Formula; Symmetry; Functional; Remark; Mixing energy relative to FeIrMnGa and FeIrMnAl in the F-43m structure [meV/atom]
Fe4Ir4Mn4AlGa3; #215; HSE06 hybrid DFT; doubtful; -9.533